Computed values

formula  space group  system  method  OH adsorption energy (HSE06+D4) [eV]  E_ads(Cl) from HSE06+D4 [eV]  HSE06-D4 adsorption energy of Cl relative to that of OH [eV]
Zn11Sr  I41/amd, #141  (210) facet  the study of adsorption in HSE06+D4 (starting from r2SCAN's structures)  -1.03  -1.91  -0.88